DFT results

Calculations on monoclinic CaNb3O8 (Cm, #8) with DFT-r2SCAN yield a cell volume per atom of 14.4 Å³ per atom.
Calculations on NH4CuF3 (Fdd2) with DFT-HSE06 yield a mean AM spin splitting at the HSE06 level of 0.056 eV.
With PET-OMat, harmonic, on a structure that the potential relaxed and DFT didn't, we obtain for monoclinic GdIn3O6 (P21/c, #14) a lowest Γ-point optical phonon frequency from a machine-learned potential (negative if imaginary) of 55 cm^-1, a highest Γ-point phonon frequency without LO-TO splitting (machine-learning potential) of 610 cm^-1, a lowest phonon frequency at cell-doubling wavevectors from a machine-learning potential (negative if imaginary) of 37 cm^-1, a frequency of the most unstable phonon mode with a machine-learned interatomic potential (negative, or 0 if all modes are stable) of 0 cm^-1, a highest phonon wavenumber calculated with a machine-learning force field of 611 cm^-1 and an average vibrational frequency calculated with a machine-learned force field of 291 cm^-1.
Calculations on the (010) face of orthorhombic ScIr5SnB3 (Pmc21, #26) with DFT-r2SCAN yield a surface energy per unit area of 1.12 J/m^2.
With r2SCAN+rVV10, we obtain for TiP3N6 (P21212) a highest magnetic moment on any atom of 0.67 μB, a magnetization of 0.00 T and a FM stabilisation energy against the most favourable competing order of -2 meV per magnetic atom.
Calculations on the (100) face of cubic LiZnIn3Bi4 (P-43m, #215) with r2SCAN+rVV10 yield a surface energy per unit area of 0.52 J/m^2.
With r2SCAN+rVV10, we obtain for the (401) face of monoclinic Zn2SnSb2 (C2/m, #12) a work function Φ of 4.79 eV.
With DFT-r2SCAN, we obtain for monoclinic V12Cu12Si11 (C2/c, #15) (spin polarisation off) a ΔEf of -0.33 eV/atom.